Calculated properties

orthorhombic Mn7As2P2 (space group Amm2)
functional: DFT (PBEsol)
energy of formation: -0.34 eV/atom

tetragonal PdCaBN (space group P4/nmm), (100) face, 16.8 Å thick film
functional: DFT (PBEsol)
surface energy: 1.39 J/m2

orthorhombic In3Sc2YN6 (space group Pmmm)
functional: DFT (r2SCAN)
lattice constant a: 3.273 Å
lattice constant b: 4.689 Å
lattice constant c: 9.843 Å

rhombohedral Co3RhSb12 (space group R-3), neutral antisite Co on the Sb sublattice (next to 2 Co), 32-atom simulation cell
functional: DFT (r2SCAN)
net spin moment of the cell: 2 μB
largest spin moment on one atom: 2.082 μB

hexagonal titanium orthosilicate (space group P63mc), (10-10) face, 4.8 Å thick film
functional: r2SCAN+rVV10
ionization energy: 6.42 eV

Nb2Mo3Si10 (space group Fmmm), (001) surface, 11.4 Å film
functional: DFT (r2SCAN)
mean distance to the nearest neighbour: 2.589 Å
distance between the film's outermost nuclei: 9.125 Å
shortest distance between two atoms: 2.576 Å

trigonal CoSi4 (space group P3121), neutral Si vacancy (site 3 of 3), 30-atom simulation cell
functional: DFT (r2SCAN)
remark: doubtful: the average over energy may be far from the value at the Fermi level itself, and can even change the other way
density of states within about 0.4 eV of the Fermi level: 0.247 states/eV per atom

cubic BiCu4Ag (space group F-43m), Mg on the Ag site, 1 of 4 replaced
functional: rev-vdW-DF2
substitution energy: -0.54 eV

B-Nb2O5 (space group C2/c), Ga substituting for Nb, 1 in 8
functional: hybrid DFT (HSE06)
substitution energy: 7.63 eV

Pt4Pd3Al (space group C2/m), Ga substituting for Al, 1 in 4
functional: hybrid DFT (HSE06)
density of states within about 0.4 eV of the Fermi level: 0.712 states/eV per atom

monoclinic Sn3Ti2Se10 (space group C2/m)
functional: HSE12
calculated band gap: 0.00 eV

TiNbMoAl5 (space group P4/mmm)
functional: DFT (PBEsol)
density of states within about 0.4 eV of the Fermi level: 0.623 states/eV per atom

triclinic SnRbCl2I (space group P-1), (110) face, 13.8 Å thick film
functional: r2SCAN+SOC
remark: doubtful: it includes the strain energy of another functional's geometry
surface energy: 0.10 J/m2

monoclinic Pt2SnO6 (space group C2/m), free-standing 2D crystal, 2-layer-thick film
functional: r2SCAN+D3(BJ)-ATM
cleavage energy: 0.36 J/m2

cubic Mn4WTi (space group F-43m), Zr on the Ti site, 1 of 4 replaced
functional: DFT (PBEsol)
density of states within about 0.4 eV of the Fermi level: 1.435 states/eV per atom

rhombohedral Al2W3Ti3 (space group R32), Ta on the W site, 1 of 12 replaced
functional: DFT (r2SCAN)
lattice constant a: 7.147 Å
lattice constant c: 8.606 Å
mean distance from the doped site to its 14 nearest neighbours: 2.928 Å
change in volume per atom: 0.632 %

tetragonal In8AgCa2 (space group P4/mmm), neutral Ag vacancy, 44-atom simulation cell
functional: DFT (PBEsol)
density of states within about 0.4 eV of the Fermi level: 0.449 states/eV per atom

orthorhombic TaYN2 (space group Pnma)
functional: DFT (PBEsol)
density of states within about 0.4 eV of the Fermi level: 0.247 states/eV per atom
shear modulus (Hill average): 147.2 GPa
Young's modulus (Hill average): 365.9 GPa
Poisson's ratio (Hill average): 0.243
longitudinal speed of sound in a polycrystal: 6.556 km/s
transverse speed of sound in a polycrystal: 3.819 km/s

cubic IrMoTaTi (space group F-43m), (110) face, 6.6 Å thick film
functional: BEEF-vdW
work function: 4.75 eV

Ta3Co (space group Pm-3n), Ti substituting for Ta, 1 in 24
functional: SevenNet-0 (machine-learned potential)
substitution energy: -0.20 eV

orthorhombic SnCaBa (space group Pnma), (001) face, 14.3 Å thick film
functional: DFT (r2SCAN)
surface energy: 0.59 J/m2

tetragonal Sn2PdMg2 (space group I41/amd)
functional: DFT (PBEsol)
volume: 21.2 Å³/atom

MgCd2Zn3Te6 (space group Pmm2), Se substituting for Te (site 3 of 6), 1 in 12
functional: DFT-LDA
calculated widest gap near the Fermi level: 0.899 eV
calculated gap between filled and empty levels: 0.899 eV

tetragonal W2Nb5 (space group I4/mmm)
functional: DFT (PBEsol)
volume: 16.9 Å³/atom